{"compound": "interstitial atom of Si sitting inside the free-standing WSi2N4 monolayer", "method": "r2SCAN+rVV10", "remark": "the same atoms are lower as another defect; not checked against measurements", "binding energy of the free neutral atom to the sheet (positive if bound) [eV]": -3.96}
{"compound": "in-layer Al interstitial defect in free-standing ML 2H-WS2", "method": "HSE06 hybrid DFT", "remark": "the same atoms are lower as another defect; not checked against measurements", "binding energy of the free neutral atom to the sheet (positive if bound) [eV]": -1.95}